| Formula | Symmetry | System | Theory | Remark | Result |
|---|---|---|---|---|---|
| Pd5P2 | C2/c | - | r²SCAN | - | formation energy from the elements -0.5 eV per atom |
| CdZn₄Te₅ | I4̄ | temperature: 300 | r²SCAN | - | lattice contribution to the thermal conductivity at 300 K, maximized over direction (Boltzmann equation, r2SCAN functional) 8.32 W/mK; average lattice thermal conductivity κ_L at 300 K without isotope scattering (Boltzmann transport equation, r2SCAN) 8.38 W/mK; r2SCAN BTE 4ph share of heat-carrying phonon scattering at T = 300 K 15.7 %; phonon mean free path at which the normalized cumulative κ_L reaches 0.5 (BTE with r2SCAN, T = 300 K) 198.5 nm; a-axis lattice thermal conductivity at 300 K (r2SCAN, phonon BTE) 8.32 W/mK; lattice contribution to the thermal conductivity along b at 300 K (Boltzmann transport, r2SCAN meta-GGA) 8.32 W/mK |
| xenotime terbium(III) phosphate | - | - | r²SCAN | - | shear modulus 65 GPa; Young's modulus E 170 GPa |
| Sr₃Cu₂Si₃ | Amm2 | - | isotropic Eliashberg theory in PBEsol | - | superconducting critical temperature T_c from the isotropic Eliashberg equations 1.6 K |
| La₃AlSi₂ | Pnma | - | r2SCAN+rVV10 | - | calculated band-gap energy 0.0 eV |
| ZnInGaO4 | R3m | - | r²SCAN | - | lattice contribution to the thermal conductivity at 300 K, maximized over direction (Boltzmann equation, r2SCAN functional) 25.26 W/mK; lattice thermal conductivity enhancement on isotopic purification at 300 K (r2SCAN) 2.17 % |
| HfSnO₄ | P2/c | temperature: 300 | r²SCAN | - | lattice contribution to the thermal conductivity at 300 K, maximized over direction (Boltzmann equation, r2SCAN functional) 18.13 W/mK; average lattice thermal conductivity κ_L at 300 K without isotope scattering (Boltzmann transport equation, r2SCAN) 16.19 W/mK; r2SCAN BTE 4ph share of heat-carrying phonon scattering at T = 300 K 2.8 %; phonon mean free path at which the normalized cumulative κ_L reaches 0.5 (BTE with r2SCAN, T = 300 K) 76.4 nm; a-axis lattice thermal conductivity at 300 K (r2SCAN, phonon BTE) 17.02 W/mK; lattice contribution to the thermal conductivity along b at 300 K (Boltzmann transport, r2SCAN meta-GGA) 13.01 W/mK |
| GdZnSi₃ | I4mm | - | r2SCAN+rVV10 | - | calculated band-gap energy 0.0 eV |
| SrGa₂Br₆ | R3 | - | r2SCAN+rVV10 | - | V/N 33 Å^3/atom |
| HgGaSbTe | Pmn21 | temperature: 300, grain: 20 | r2SCAN+rVV10 | without scattering by electrons | lattice contribution to the thermal conductivity at 300 K, maximized over direction (Boltzmann equation, r2SCAN functional) 1.66 W/mK; average lattice thermal conductivity κ_L at 300 K without isotope scattering (Boltzmann transport equation, r2SCAN) 1.09 W/mK; a-axis lattice thermal conductivity at 300 K (r2SCAN, phonon BTE) 1.66 W/mK; lattice contribution to the thermal conductivity along b at 300 K (Boltzmann transport, r2SCAN meta-GGA) 0.62 W/mK; r2SCAN BTE lattice thermal conductivity along c at 300 K 0.94 W/mK |
| Cu₂BeSiTe₄ | I4̄ | - | an independent-particle absorption spectrum (r2SCAN, shifted to HSE06's gap) | - | calculated energy of the absorption threshold above the fundamental gap 0.54 eV; birefringence Δn at 589 nm 0.041; index of refraction at 589 nm 3.67 |
| Hg₁₂Sb | Im3̄ | - | r²SCAN | - | net magnetic moment μ 0.0 μB per atom |
| Cu₂InAlS₄ | I4̄ | - | an optimally tuned hybrid (PBE-based) | - | optimally tuned short-range exact-exchange fraction 25.2 %; Wannier function spread (tuning orbital) 3.57 Å² |
| CuInW₂O₈ | C2/c | - | r²SCAN | - | formation energy from the elements -2.0 eV per atom |
| MgRhSn₂ | Cmcm | - | r²SCAN | - | net magnetic moment μ 0.0 μB per atom |
| YTaC2 | R-3m | - | r²SCAN | - | D_calc 9.27 g/cm3; ΔE vs. competing phases -12 meV per atom; DOS at the Fermi level 0.14 per eV per atom |